rutile GeO2:F (P42/mnm) with F_O on 3.12% of O sites, 2.2×10²¹ cm⁻³ (periodic array of neutral dopants, at the undoped r2SCAN lattice, no spin-orbit coupling) was studied in TASK on r2SCAN geometries (remark: not checked against measurements), where its shift of the valence band edge on doping (aligned at the host's cores) equals -0.096 eV, its spectral weight kept by the valence band edge equals 97 %, its share of the valence band edge on F equals 0.4 %, its shift of the conduction band edge on doping (aligned at the host's cores) equals -0.196 eV, its spectral weight kept by the conduction band edge equals 98 % and its share of the conduction band edge on F equals 0.8 %. Within r²SCAN, Ca-substituted InAs (F-43m, 3.12% Ca occupancy on the In site, 5.6×10²⁰ cm⁻³) (periodic array of neutral dopants, at the undoped r2SCAN+rVV10 lattice) (remark: not checked against measurements) is found to have a change from spin-orbit coupling in the Fermi level's depth in the band (undoped host with as many holes in rigid bands) of 0.095 eV. Within ωB97M-V//r2SCAN+rVV10, Zr(NMe2)4 adsorbed on bare GaN(10-10) (coverage 0.55 per nm², intact) (remark: not checked against measurements; partly dissociated, with a bond stretched by over 18%) is found to have an adsorption energy (negative if bound) of -5.26 eV. Within r2SCAN+rVV10, oxygen vacancy (V_O) close to the interface between amorphous HfO2 and amorphous SiO2 (model 2) (0.3 Å into the amorphous HfO2 from interface 1, total charge 0, reaction: the O vacancy + H2 → 2 H on its cations) (remark: one path at one site in one model; the H2 is bound to the site; may include a change elsewhere in the stack; a doubtful saddle; no saddle lies above both ends; not checked against measurements) is found to have a reverse barrier of 1.30 eV. Within r²SCAN, F_O-V_O in corundum (aluminum oxide) (net spin 0 μB at charge +3 and 1 μB at charge +2, in a metastable form at charge +2) (remark: the pair isn't bound at some charges; such values missed their lab check) is found to have a relaxation energy (charge +3, from the geometry of charge +2) of 1.70 eV, a Huang Rhys factor (charge +3, from the geometry of charge +2) of 29, an effective phonon energy (charge +3, along the +3/+2 configuration coordinate) of 51 meV, a relaxation energy (charge +2, from the geometry of charge +3) of 1.67 eV, a Huang Rhys factor (charge +2, from the geometry of charge +3) of 29 and an effective phonon energy (charge +2, along the +3/+2 configuration coordinate) of 50 meV. an additional B atom in a-Ta4N5 (in one cell, at the most stable site, with nearby atoms N 1.44, N 1.44, N 1.47, Ta 2.55, Ta 2.56, Ta 2.77, Ta 2.85, Ta 3.01 Å away, without zero-point energy) was studied in r²SCAN (remark: not checked against measurements; a most stable site has a host atom moved to another place, and a lower one may have been missed; a learned potential made the glass), where its solution energy at the most stable site (per atom, from α-rhombohedral B) equals -0.50 eV. Within r²SCAN, a Ga atom (bonded to 4 O; 3.72 Å from the defect) at an O vacancy holding one H (charge -1; as H on metal; the missing O was bonded to 1 In, 2 Ga and 1 Zn; nearest metals Ga at 1.7 Å, Zn at 2.1 Å, In at 2.3 Å, Ga at 2.6 Å and Ga at 3.4 Å) in amorphous 1:4:1 indium-gallium-zinc oxide (remark: not checked against measurements; a learned potential made the glass; metals trap two of the electrons, and in HSE06 such forms are almost never as stable as charge +1; includes a lasting rearrangement of the glass; without the cell's charged background, about 0.2 eV higher per unit of positive charge; with the core hole its sign may differ) is found to have an initial-state Ga 1s binding-energy shift (relative to its element's mean in the defect-free film) of 0.48 eV and an initial-state Ga 1s binding-energy shift (relative to the same atom without the defect) of -0.06 eV. Within rev-vdW-DF2, the band of the torsion of OH bonded to Hf (one mode per cell) at the reacting site after the step Hf-O-H* + Ti(OMe)4 → Hf-O-Ti(OMe)3* + MeOH (earlier: HfCl4 binds at O-H and loses Cl as HCl, then H2O replaces the grafted group's Cl with OH, releasing HCl (three times)) on hydroxylated α-cristobalite SiO2(101) (single silanols, 4.9 OH/nm²) (1.6 nm² cell) (remark: not checked against measurements; the product may have lower forms; less sure, as it couples to atoms that were held) is found to have an infrared intensity (per cell, field normal to the surface) of 2.4 km/mol.